Computed values

Pt2CuAl2 in P4/mbm, No. 127, iridium on the platinum site, 1 in 12 by r2SCAN+rVV10 => density of states within about 0.4 eV of the Fermi level 0.225 states/eV per atom
NpNi2 in C2/m, No. 12, lanthanum on the neptunium site, 1 in 12 by PBEsol => substitution energy -0.3 eV
TiCu2(10-10) surface in P6/mmm, No. 191, 3.6 Å film by PBEsol => work function 4.9 eV
B8 barium oxide(11-20) surface, 11.2 Å film by rigid-ion Morse (force field) => surface energy 1.0 J/m2
Mg2Ag5Cu in Pbam, No. 55, neutral silver-on-magnesium antisite, 32-atom cell, from the pure elements by r2SCAN => defect formation energy 0.5 eV
Be25As2Te27 in R3m, No. 160, far pair by OFR2 (remark: doubtful: it includes the strain energy of another functional's geometry) => interaction energy of the pair (negative for attraction) -0.242 eV
Na2SrCoO4 in I-4 by r2SCAN+rVV10 => largest spin moment on one atom 2.077 μB
MgZrRhAl in F-43m by r2SCAN0 => computed widest gap near the Fermi level 1.678 eV, computed gap between filled and empty levels 1.678 eV